DFT results

| Formula | System | Functional | Remark | Shift in adsorption energy vs. the clean surface (positive if weaker) [eV] |
|---|---|---|---|---|
| NH2NH adsorbed on Ru(0001) precovered with 1.9 chd per nm² | 1.59 nm² cell, chd: 1,3-cyclohexadiene | RPBE//rev-vdW-DF2 | the same calculation in rev-vdW-DF2 missed its lab check on clean surfaces; the clean surface's cell may differ in width | 0.45 |
| O(ads) on Mo(110) predosed with O to 6.8 atoms per nm² | cell cross-section 1.75 nm^2 | r2SCAN+rVV10//rev-vdW-DF2 | the same calculation in rev-vdW-DF2 missed its lab check on clean surfaces; the clean surface's cell may differ in width | 0.38 |
| H₂* on I-precovered Rh(111), 6.0 I nm⁻² | cell cross-section 1.01 nm^2 | RPBE//rev-vdW-DF2 | the same calculation in rev-vdW-DF2 missed its lab check on clean surfaces; it may split as it lands | 0.28 |